* CaLa2O4 (Fd-3m, No. 227), P at the O position (P(O)), 1 out of 16: hybrid DFT (HSE06) average nearest-neighbor distance at the 4-coordinate dopant site 2.988 Å, change in cell volume per atom 2.854 %
* YPd2Al (P63/mmc), neutral Y-on-Pd antisite, 32-atom cell: rMS-RPBEl N(E) within ~0.4 eV of EF 0.546 states/eV per atom
* CaAl2O4 (P2_1/m, No. 11), Mo at the Ca position (Mo(Ca)), 1 out of 4: DFT (LDA) (remark: doubtful) calculated largest spacing between adjacent energy levels near the Fermi level 1.726 eV
* Ti2WNi (Fm-3m, No. 225), neutral Ni on the W site (Ni(W)), 32-atom supercell, referenced to the pure elements: r2SCAN+rVV10 E_f -0.82 eV
* Pd14CuBi (Amm2), neutral Cu-on-Pd antisite (site 1 of 7), 32-atom cell: AM05 N(E) within ~0.4 eV of EF 1.311 states/eV per atom
* InAl2P2Sb (P3m1, No. 156), (11-20) surface plane, film thickness 6.1 Å: DFT (PBEsol) EA 4.93 eV
* TiSn2PtS8 (P2/m, No. 10), neutral H at an interstitial site (H(i)), 24-atom supercell, referenced to the pure elements: MS-B86bl (remark: doubtful: it includes the strain energy of another functional's geometry) E_f 0.36 eV
* ScMn3Rh3P4 (P-6m2): DFT (PBEsol) calculated band gap 0.00 eV
* MnCo4Ni4 (I4/mmm, No. 139), (100) surface plane, film thickness 11.1 Å: hybrid DFT (HSE06) calculated band gap 0.00 eV
* CaTl2I4 (C2/m, No. 12), (100) surface plane, film thickness 19.6 Å: optB88-vdW (remark: doubtful: it includes the strain energy of another functional's geometry) surface energy γ 0.17 J m-2
* Ta3CrSe8 (P-6m2, No. 187), Sb at the Ta position (Sb(Ta)) (site 2 of 2), 1 out of 9: TASK (remark: not the ground state) largest single-site spin moment (m_max) 3.315 μB
* TeSO4 (Cc, No. 9), neutral Li at an interstitial site (Li(i)), 24-atom simulation cell: TASK net spin magnetisation per cell 1 μB, largest single-site spin moment (m_max) 0.509 μB
* Ta3WMo8 (Immm, No. 71), (001) surface plane, film thickness 14.3 Å: BLYP work function 3.33 eV
* CdZn7S5Se3 (P3m1, No. 156), Sb at the S position (Sb(S)) (site 2 of 5), 1 out of 15: OFR2 (remark: doubtful: the moment doesn't fit the electron count, so bands are partly filled on this k-mesh) net spin magnetisation per cell 0.750 μB, largest single-site spin moment (m_max) 0.177 μB
* BaSn2F5I (Pmma, No. 51), neutral missing Ba atom (v(Ba)), 36-atom simulation cell: hybrid DFT (HSE06) calculated largest spacing between adjacent energy levels near the Fermi level 3.409 eV, calculated energy gap between occupied and unoccupied states 0.000 eV
* MnSbTe (P3m1, No. 156), sheet, number of layers: 1: DFT (LDA) (remark: doubtful) work function 4.91 eV